DFT results

r2SCAN gives an O atom (bonded to 2 In, 1 Ga and 1 Zn; 3.08 Å from the defect) at an O vacancy holding two H (charge +2; as one H on metal and a hydroxyl; the missing O was bonded to 3 In and 1 Zn; nearest metals In at 2.0 Å, In at 2.3 Å, In at 2.4 Å, Zn at 2.4 Å and Zn at 3.0 Å) in InGaZnO₄ in the amorphous phase (remark: such values missed their lab check; a learned potential made the glass) a quadrupole coupling C_Q of ¹⁷O of -3.04 MHz and a field-gradient asymmetry η of 0.64.